Computed values

Q: What does r2SCAN+D3(BJ)-ATM give for a neutral Ga vacancy in Mg2GaVP4 (I-4) (32-atom cell)?
A: The M_tot per cell is 3 Bohr magnetons and the max. atomic spin moment ms is 1.012 Bohr magnetons.

Q: What does LDA give for P_Si (site 2 of 4) in SnGeSi (P3m1) (1 in every 12 substituted) (remark: doubtful)?
A: The M_tot per cell is 0.015 Bohr magnetons and the max. atomic spin moment ms is 0.001 Bohr magnetons.

Task: estimate the HSE06 result for v_Sb[0] (site 2 of 4) in GaAl5P2Sb4 (Cm) (36-atom supercell).
Answer: M_tot per cell 1 Bohr magnetons and max. atomic spin moment ms 0.081 Bohr magnetons

Q: What does PBEsol give for Bi_Ge in ordered Sn0.5Ge0.5S2 (I-4) (1 in every 5 substituted)?
A: The M_tot per cell is 1 Bohr magnetons and the max. atomic spin moment ms is 0.125 Bohr magnetons.

Task: estimate the PBEsol result for Sb_Ni in NiO (R-3m) (1 in every 14 substituted) (remark: doubtful: the moment doesn't fit the electron count, so bands are partly filled on this k-mesh).
Answer: M_tot per cell 1.301 Bohr magnetons and max. atomic spin moment ms 1.258 Bohr magnetons

Q: What does r2SCAN give for Pb_Ga in InGaS3 (R3c) (1 in every 8 substituted) (remark: doubtful)?
A: The M_tot per cell is 0.488 Bohr magnetons and the max. atomic spin moment ms is 0.059 Bohr magnetons.

Task: estimate the BLYP+D3 result for Si_As (site 1 of 2) in Na2LiGaAs2 (Cmce) (1 in every 8 substituted) (remark: doubtful: the moment doesn't fit the electron count, so bands are partly filled on this k-mesh).
Answer: M_tot per cell 0.705 Bohr magnetons and max. atomic spin moment ms 0.266 Bohr magnetons

Q: What does PBE give for Fe_Mn in wolframite-type MnMoO4 (1 in every 4 substituted) (remark: not the ground state; doubtful: the moment doesn't fit the electron count, so bands are partly filled on this k-mesh)?
A: The M_tot per cell is 18.88 Bohr magnetons and the max. atomic spin moment ms is 4.127 Bohr magnetons.

Task: estimate the r2SCAN result for Mn_Si (site 5 of 5) in ordered Si0.5Ge0.5 (P1) (1 in every 15 substituted).
Answer: M_tot per cell 3.001 Bohr magnetons and max. atomic spin moment ms 3.651 Bohr magnetons

Q: What does PBE give for S_Br in ordered CsCl0.5Br0.5 (R-3m) (1 in every 7 substituted)?
A: The M_tot per cell is 1 Bohr magnetons.

Task: estimate the PBE result for a neutral Al-on-P antisite (next to 4 Ga) in Ga3AlP4 (Pmm2) (32-atom cell) (remark: doubtful: the moment doesn't fit the electron count, so bands are partly filled on this k-mesh).
Answer: M_tot per cell 0.885 Bohr magnetons and max. atomic spin moment ms 0.084 Bohr magnetons

Q: What does mBJ give for Al_Nb[0] in AlNbO4 (I-4m2) (30-atom supercell)?
A: The M_tot per cell is 2 Bohr magnetons and the max. atomic spin moment ms is 0.775 Bohr magnetons.